First-principles data

GeLaS3 (P21/c) by r2SCANh → static dielectric constant κ 14.7
sapphire (Al2O3) by r2SCANh → static dielectric constant κ 9.8 [lab value: static permittivity 9.4 (hexagonal)]
copper zinc indium sulfide CuZn3InS5 (C2221) by r2SCANh → static dielectric constant κ 8.8
CsCu3O2 (P-3m1) by r2SCAN meta-GGA → static dielectric constant κ 8.0
NaNbO8P2 (P21/c) by r2SCAN meta-GGA → static dielectric constant κ 7.3
stannite CuGaS4Zn2 by r2SCANh → static dielectric constant κ 8.5
BaDy2O4 (Pnma) by PBE0 → static dielectric constant κ 18.4
GaO3Si (I41/a) by r2SCAN0 → static dielectric constant κ 6.1
lead praseodymium selenide PbPr2Se4 (I-42d) by r2SCAN+rVV10 → static dielectric constant κ 41.9
yttrium indium telluride YInTe2 (R-3m) by HSE06 hybrid DFT → static dielectric constant κ 24.9
cubic BaO3Zr by B3LYP → static dielectric constant κ 58.9 [lab value: static permittivity 43 (cubic perovskite)]
marcasite-type RuTe2 by r2SCANh → static dielectric constant κ 20.5
CoMn2O4 (I41/amd) by r2SCAN+U, with HSE06's ε∞ → static dielectric constant κ 11.0
barium magnesium fluoride BaMgF4 (Cmc21) by r2SCAN meta-GGA → static dielectric constant κ 10.6 [lab value: BaMgF4 (Cmc21): static permittivity 10 (film)]
strontium aluminum oxide Sr2Al2O5 (Pbca) by HSE06 hybrid DFT → static dielectric constant κ 10.5
strontium magnesium tin nitride SrMg3SnN4 (Cm) by r2SCANh → static dielectric constant κ 17.0